cyclo[C(C(CH)(CH₃))CCHC(CH₃)(O)CHCH]_ad → cyclo[C(C(C)(CH₃))CCHC(CH₃)(O)CHCH]_ad + H_ad on the (101̄1) surface of Ru / RPBE//rev-vdW-DF2 / activation energy (Ea) relative to the adsorbed reactant state: 0.63 eV
low-density a-InGaZnO₄ model with ρ = 4.75 g·cm⁻³, Zn atom (bonded to 4 O at 1.91 to 2.09 Å), pristine, quenched model 7 / r²SCAN (remark: such values missed their lab check; a learned potential made the glass; the sign means little, as η is near 1) / electric quadrupole interaction constant C_Q(⁶⁷Zn): 24.2 MHz / ηQ: 0.94
the reaction Ru(Me-amd)2(CO)2(g) + 3 [AlH(CH3)2]2(g) → RuAl6(s) + 2 CH3CHNCH3(g) + CH2NH(g) + HCN(g) + 2 CO(g) + 3 H2(g) + 12 CH3(g), Me-amd: N,N'-dimethylacetamidinate / CCSD(T) with measured sublimation enthalpies and rev-vdW-DF2's formation energy of the solid / reaction enthalpy at 298 K: 23.35 eV
amorphous SiO₂ with 4.1 OH/nm², reaction [C2H3O2]* + Ti(NMe2)4 → NMe2* + [C2H3O2]Ti(NMe2)3 (Ti(NMe2)4 = tetrakis(dimethylamido)titanium) at a full inhibitor layer of acetic acid (bound by AcOH + OH* → C2H3O2* + H2O; 3.4 per nm²), less one molecule per cell,, at a gas pressure of 10 Pa, in a 1.45 nm² simulation cell / transition-state theory on optB88-vdW//r2SCAN+rVV10 (remark: not checked against measurements; an unconfirmed saddle; one patch of a glass that a learned potential made; the separated products may be too high; the slab has a lower form; with estimated vibrations) / common logarithm of the net per-site reaction rate in s⁻¹ at 150 °C, competition from other reactions ignored: -3.8 / common logarithm of the net per-site reaction rate in s⁻¹ at 250 °C, competition from other reactions ignored: -4.4 / common logarithm of the net per-site reaction rate in s⁻¹ at 350 °C, competition from other reactions ignored: -4.7